Computed values

We ran r²SCAN+rVV10 on Cs$_2$CaCdI$_6$ [P$\bar{3}$m1, No. 164] and found that its theoretical band-gap energy is 2.68 eV.
We ran HSE06 on Cu2CoF9 [C2/m] and found that its theoretical band-gap energy is 2.80 eV.
We ran r2SCAN on ScFe$_4$Si$_2$ [Pnnm, No. 58] and found that its theoretical band-gap energy is 0.00 eV.
We ran HSE06 on Cs$_5$BiO$_4$F$_2$ [Amm2, No. 38] and found that its theoretical band-gap energy is 3.73 eV.
When B$_2$SeS$_2$ [I4$_1$md, No. 109] is calculated with r2SCAN, the theoretical band-gap energy is 2.39 eV.
We ran HSE06 on KCoHfSe$_3$ [P2$_1$/m, No. 11] and found that its theoretical band-gap energy is 1.16 eV.
We ran HSE06 on tetragonal SrNiSnGe2 (strontium nickel tin germanide) [I4mm] and found that its theoretical band-gap energy is 0.00 eV.
When Li$_4$SmEr$_3$Se$_8$ [R$\bar{3}$m, No. 166] is calculated with HSE06 (remark: 4f levels left out), the theoretical band-gap energy is 2.35 eV.
We ran HSE06 on GaI2 [R3c] and found that its theoretical band-gap energy is 2.93 eV.
We ran r2SCAN on Ra2PtH6 [Cmce] and found that its theoretical band-gap energy is 2.41 eV.
We ran HSE06 on C$_{14}$H$_{12}$O$_4$ [P$\bar{1}$, No. 2] and found that its theoretical band-gap energy is 3.44 eV.
We ran r2SCAN on MnFe$_2$GaN [C2/m, No. 12] and found that its theoretical band-gap energy is 0.00 eV.
We ran r2SCAN on GdBe$_{13}$ [Fm$\bar{3}$c, No. 226] and found that its theoretical band-gap energy is 0.00 eV.
We ran HSE06 on SiO$_2$ [C222$_1$, No. 20] and found that its theoretical band-gap energy is 7.49 eV. In experiments on SiO2 (phase not stated), the band gap is 9.0 eV (indirect).
We ran HSE06 on C$_{12}$H$_{20}$N$_2$O$_2$ [P$\bar{1}$, No. 2] and found that its theoretical band-gap energy is 2.99 eV.
We ran r²SCAN+rVV10 on CsCeCuI$_6$ [C2, No. 5] and found that its theoretical band-gap energy is 0.51 eV.
We ran HSE06 on CsGdTeS [P$\bar{6}$m2, No. 187] and found that its theoretical band-gap energy is 1.92 eV.
When Yb3OSF5 [Pm] is calculated with HSE06, the theoretical band-gap energy is 2.16 eV.
When Na$_2$Ag$_2$HgCl$_6$ [C2/m, No. 12] is calculated with HSE06, the theoretical band-gap energy is 2.93 eV.
When Hf2AgC [Cmcm] is calculated with r2SCAN, the theoretical band-gap energy is 0.00 eV.
When TiMoAs2 [P-3m1] is calculated with r2SCAN, the theoretical band-gap energy is 0.00 eV.
When Hg$_3$(PO$_4$)Cl [P2$_1$3, No. 198] is calculated with HSE06, the theoretical band-gap energy is 3.59 eV.
When K$_4$As$_2$O$_5$ [Cm, No. 8] is calculated with r2SCAN, the theoretical band-gap energy is 3.85 eV.
We ran r²SCAN+rVV10 on HgGeF$_3$ [P$\bar{1}$, No. 2] and found that its theoretical band-gap energy is 1.17 eV.